DFT results

Crystal, Space group, Functional, Result
orthorhombic GaCs3Te4, Imm2, r²SCAN+rVV10, interband ε2 (3 eV) 1.2; interband ε2 (5 eV) 5.6
tetragonal AgCu3Mg4, P4/mmm, r²SCAN, interband ε2 (0.5 eV) 19; interband ε2 (0.75 eV) 23; interband ε2 (1 eV) 14; interband ε2 (1.25 eV) 12; interband ε2 (1.5 eV) 15; interband ε2 (2 eV) 22